First-principles data

interstitial H near the interface of Al2O3 on Al0.25Ga0.75N(0001), 4.8 Å into the amorphous Al2O3 from interface 1, the Ga face, (0001), of Al0.25Ga0.75N against Al2O3, bonded to 1 O at charge +1, bonded to 1 Al at charge -1 | HISS (remark: one site in one model; a metastable level in HSE06; the H stays a proton, with its electrons on the stack's own atoms; the same calculation in HSE06 missed its lab check) | trap energy ET − EV for the 0/-1 transition, with respect to the Al0.25Ga0.75N valence band 2.19 eV
O vacancy near the interface of SiO2 on the polar faces of Al0.25Ga0.75N, 4.4 Å into the a-SiO2 layer from interface 1 with the (0001) metal face of Al0.25Ga0.75N, bonded to 2 Si | r2SCAN (remark: one site in one model; includes a wider rearrangement of the stack; not converged with the cell's size; the same calculation in HSE06 missed its lab check) | trap energy ET − EV for the +2/+1 transition, with respect to the Al0.25Ga0.75N valence band 1.79 eV | trap energy ET − EV for the +1/0 transition, with respect to the Al0.25Ga0.75N valence band 2.65 eV